## low-density a-InGaZnO4 model with ρ = 4.75 g·cm⁻³, In atom (bonded to 5 O; 3.82 Å from the defect) at an O vacancy (charge +2; the missing O was bonded to 2 In and 1 Ga; nearest metals In at 1.9 Å, In at 2.5 Å, Ga at 2.7 Å, Ga at 3.4 Å and In at 3.8 Å)
HSE06 on r2SCAN geometries results
remark: such values missed their lab check, which had only other elements; a learned potential made the glass
¹¹⁵In quadrupolar coupling constant C_Q: 77 MHz